An O atom (bonded to 1 In and 2 Ga at 1.79 to 2.12 Å) (the lower in coupling of 2 such) in amorphous oxide with a metal composition of In:Ga:Zn = 3:2:1 (defect-free, quenched sample 4) was studied in LAK on r2SCAN geometries (remark: such values missed their lab check; a learned potential made the glass), where its ¹⁷O quadrupolar coupling constant C_Q equals 4.98 MHz.
Within HSE06 on r2SCAN geometries, an O atom (bonded to 1 In, 1 Ga and 1 Zn; 3.67 Å from the defect) at interstitial H (charge +1; as a hydroxyl; nearest metals Ga at 2.4 Å, Zn at 2.6 Å, In at 2.7 Å, Ga at 3.2 Å and Zn at 3.3 Å) in amorphous InGaZnO4 of low density (4.75 g/cm³) (remark: such values missed their lab check; a learned potential made the glass; includes a lasting rearrangement of the glass) is found to have a ¹⁷O quadrupolar coupling constant C_Q of 4.62 MHz.
An O atom (bonded to 2 Ga and 2 Zn; 3.16 Å from the defect) at an O vacancy holding one H (charge +1; as H on metal; the missing O was bonded to 3 Ga; nearest metals Ga at 1.7 Å, Ga at 2.1 Å, Ga at 3.0 Å, Ga at 3.0 Å and Zn at 3.1 Å) in a-Ga-Zn-O (cation ratio Ga:Zn = 2:1) was studied in HSE06 on r2SCAN geometries (remark: such values missed their lab check; a learned potential made the glass), where its ¹⁷O quadrupolar coupling constant C_Q equals 3.33 MHz.
Within HSE06 on r2SCAN geometries, an O atom (bonded to 4 Zn; 3.46 Å from the defect) at an O vacancy (charge 0; the missing O was bonded to 2 In and 2 Zn; nearest metals In at 1.7 Å, Zn at 2.1 Å, Zn at 2.4 Å, In at 2.6 Å and Zn at 3.2 Å) in a-In-Zn-O (cation ratio In:Zn = 1:2) (remark: such values missed their lab check; a learned potential made the glass; it may ionize in a larger cell) is found to have a ¹⁷O quadrupolar coupling constant C_Q of -3.40 MHz.
Within DFT (r2SCAN), an O atom (bonded to 3 Ga; 2.90 Å from the defect) at an O vacancy (charge 0; the missing O was bonded to 3 Ga; nearest metals Ga at 1.6 Å, Ga at 1.7 Å, Ga at 2.3 Å, Ga at 2.9 Å and Ga at 3.1 Å) in a-In-Ga-O (cation ratio In:Ga = 1:2) (remark: such values missed their lab check; a learned potential made the glass) is found to have a ¹⁷O quadrupolar coupling constant C_Q of 5.53 MHz and an asymmetry parameter of the nuclear quadrupole interaction of 0.66.
Within LAK on r2SCAN geometries, an O atom (neighbours Ga at 1.91 Å (which has 5 O), In at 2.00 Å (5 O), In at 2.11 Å (6 O); 2.51 Å from the defect) at interstitial H (charge -1; as H on metal; nearest metals In at 1.8 Å, In at 1.9 Å, In at 2.9 Å, In at 3.0 Å and Ga at 3.7 Å) in a-In-Ga-O (cation ratio In:Ga = 2:1) (remark: such values missed their lab check; a learned potential made the glass; usually not the lowest form at this charge; the sign means little, as η is near 1) is found to have a ¹⁷O quadrupolar coupling constant C_Q of -4.25 MHz and an asymmetry parameter of the nuclear quadrupole interaction of 0.97.
An O atom (bonded to 3 Ga; 3.03 Å from the defect) at interstitial H (charge -1; as a hydroxyl; nearest metals Ga at 2.4 Å, Ga at 2.5 Å, Ga at 2.6 Å, Ga at 3.1 Å and Ga at 3.2 Å) in amorphous Ga-Zn oxide (Ga:Zn = 5:1) was studied in HSE06 on r2SCAN geometries (remark: such values missed their lab check; a learned potential made the glass; metals trap two of the electrons; includes a lasting rearrangement of the glass), where its ¹⁷O quadrupolar coupling constant C_Q equals 4.63 MHz.
Within HSE06 on r2SCAN geometries, an O atom (of a hydroxyl; neighbours In at 2.20 Å (which has 6 O), In at 2.24 Å (5 O), In at 2.26 Å (5 O); H at 0.980 Å; 0.98 Å from the defect) at interstitial H (charge +1; as a hydroxyl; nearest metals Zn at 2.5 Å, Ga at 2.6 Å, In at 2.6 Å, In at 2.7 Å and In at 2.7 Å) in amorphous oxide with a metal composition of In:Ga:Zn = 2:3:1 (remark: such values missed their lab check; a learned potential made the glass) is found to have a ¹⁷O quadrupolar coupling constant C_Q of -5.25 MHz and an asymmetry parameter of the nuclear quadrupole interaction of 0.22.
Within DFT (r2SCAN), an O atom (bonded to 1 Ga and 2 Zn; 3.45 Å from the defect) at an O vacancy with one H 2.1 Å away (charge +1; as H on metal; the missing O was bonded to 3 Ga; the metals nearest to the vacant site are Ga at 1.9 Å, Ga at 2.2 Å, Ga at 2.4 Å, Zn at 2.6 Å and Zn at 2.7 Å) in a-Ga-Zn-O (cation ratio Ga:Zn = 1:2) (remark: such values missed their lab check; a learned potential made the glass) is found to have a ¹⁷O quadrupolar coupling constant C_Q of 5.07 MHz and an asymmetry parameter of the nuclear quadrupole interaction of 0.82.
An O atom (bonded to 2 In and 2 Zn; 1.84 Å from the defect) at interstitial H (charge +1; as a hydroxyl; nearest metals In at 2.4 Å, Zn at 2.4 Å, In at 2.7 Å, Zn at 2.7 Å and In at 2.7 Å) in a-In-Zn-O (cation ratio In:Zn = 1:1) was studied in HSE06 on r2SCAN geometries (remark: such values missed their lab check; a learned potential made the glass), where its ¹⁷O quadrupolar coupling constant C_Q equals -2.80 MHz.
Within HSE06 on r2SCAN geometries, an O atom (bonded to 1 In and 2 Ga; 2.90 Å from the defect) at an O vacancy (charge +2; the missing O was bonded to 3 Ga; nearest metals Ga at 1.6 Å, Ga at 2.3 Å, Ga at 3.0 Å, Ga at 3.2 Å and Ga at 3.3 Å) in amorphous oxide with a metal composition of In:Ga:Zn = 1:4:1 (remark: such values missed their lab check; a learned potential made the glass; includes a lasting rearrangement of the glass) is found to have a ¹⁷O quadrupolar coupling constant C_Q of 4.86 MHz.
Within LAK on r2SCAN geometries, an O atom (bonded to 2 In and 1 Zn at 1.99 to 2.09 Å) in a-In-Zn-O (cation ratio In:Zn = 2:1) (defect-free, quenched sample 7) (remark: such values missed their lab check; a learned potential made the glass) is found to have a ¹⁷O quadrupolar coupling constant C_Q of -2.72 MHz.
Within LAK on r2SCAN geometries, an O atom (bonded to 3 In; to 4 In without the defect; 3.98 Å from the defect) at interstitial H (charge -1; as a hydroxyl; nearest metals In at 2.6 Å, In at 2.7 Å, In at 2.7 Å, In at 3.0 Å and In at 3.1 Å) in amorphous In-Zn oxide (In:Zn = 5:1) (remark: such values missed their lab check; a learned potential made the glass; it may ionize in a larger cell; metals trap two of the electrons, and in HSE06 such forms are almost never as stable as charge +1; includes a lasting rearrangement of the glass) is found to have a ¹⁷O quadrupolar coupling constant C_Q of -2.56 MHz.
An O atom (bonded to 2 Ga and 1 Zn at 1.84 to 1.97 Å) (the lower in coupling of 2 such) in a-Ga-Zn-O (cation ratio Ga:Zn = 1:1) (defect-free, quenched sample 3) was studied in LAK on r2SCAN geometries (remark: such values missed their lab check; a learned potential made the glass), where its ¹⁷O quadrupolar coupling constant C_Q equals 5.62 MHz.